* CrRh4NiZn2 in P4/mmm: optB86b-vdW (remark: doubtful: it includes the strain energy of another functional's geometry) ΔEf -0.12 eV per atom
* Y4SeO2 in #166, ε_biax = +1% in the (11-20) plane: r2SCAN unit-cell parameter c 36.23 Å, density 5.569 g/cm^3, average nearest-neighbor distance 2.496 Å, smallest first-neighbour distance of oxygen 2.373 Å, longest O–neighbour distance in the first coordination sphere 2.602 Å, lattice strain Δd/d0 of the (11-20) planes -0.615 %
* intermetallic NbWAl10 in #149: PBEsol density of states within about 0.4 eV of the Fermi energy 0.403 states/eV per atom, isotropic shear modulus μ (Hill approximation) 89.98 GPa, Young's modulus (Voigt–Reuss–Hill average) 216.8 GPa, second-order elastic constant C11 228.9 GPa, second-order elastic constant C12 64.49 GPa, second-order elastic constant C13 63.28 GPa
* Ba2Mg5Si3 (barium magnesium silicide) in #99: WC mean atomic volume 25.0 Å³/atom
* intermetallic SrAl6Zn4 in #187: OFR2 (remark: doubtful) density of states within about 0.4 eV of the Fermi energy 0.355 states/eV per atom
* Ir4Ag3 in I4/mmm: PBEsol (remark: without LO-TO splitting) maximum zone-center phonon frequency (no LO-TO splitting) 216 1/cm
* Cu4SnGeTe6 in #8, -1% uniaxial strain parallel to [010]: PET-OMat-S (machine-learned potential) mean atomic volume 28.4 Å³/atom
* K2BaPtO4 (potassium barium platinum oxide) in #119: SevenNet-0 (machine-learned potential) lowest zone-center optical phonon frequency (negative if imaginary) 69.42 1/cm
* Sc3SnO2 (scandium tin oxide) in #194: r2SCAN mean atomic volume 14.7 Å³/atom
* Sc4AsTeSeS in #74, Imma configuration, 50% heteroatomic pairs: MACE-MPA-0 (machine-learned potential) mean atomic volume 21.1 Å³/atom
* intermetallic NdCuIn3 in #107: mBEEF (remark: doubtful: it includes the strain energy of another functional's geometry) ΔEf -0.43 eV per atom
* Co5Al6 in Immm, +1.6% uniaxial strain along [100], other dimensions held: r2SCAN density of states within about 0.4 eV of the Fermi energy 0.402 states/eV per atom, E_strain 3.307 meV per atom, uniaxial tensile stress (negative in compression) 5.368 GPa
* RuCo2GeSi2 in #38, +2% uniaxial strain parallel to [001]: r2SCAN density of states within about 0.2 eV of the Fermi energy 0.227 states/eV per atom, spin polarization P close to the Fermi level 32.43 %, largest local spin magnetic moment μ_spin 1.047 μB, E_strain 2.787 meV per atom, uniaxial tensile stress (negative in compression) 3.697 GPa
* intermetallic Zr5GaCd2 in #140: r2SCAN ΔEf -0.23 eV per atom
* face-centered cubic Rh, +1% uniaxial strain parallel to [110]: r2SCAN-L density of states within about 0.2 eV of the Fermi energy 1.410 states/eV per atom, mean Fermi speed 5.732 10⁵ m/s, E_strain 1.774 meV per atom, uniaxial tensile stress (negative in compression) 3.881 GPa
* CaAuAs (calcium gold arsenide) in #187: PET-OMAD-S (machine-learned potential) B0 66 GPa